DFT results

Task: estimate the r2SCAN+rVV10//rev-vdW-DF2 result for the reaction Ru(EtCp)(dmpd)* → Ru(dmpd)* + (EtCp)* on Ru(0001) precovered with 0.6 (EtCp) per nm² (1.59 nm² cell, dmpd: 2,4-dimethylpentadienyl) (remark: the same calculation in rev-vdW-DF2 missed its lab check on clean surfaces' barriers; DFT didn't follow the whole path; the saddle is mainly another motion than the bond's breaking; the clean surface's value is doubtful).
Answer: energy of the transition state less that on the clean surface, both relative to the gas 0.48 eV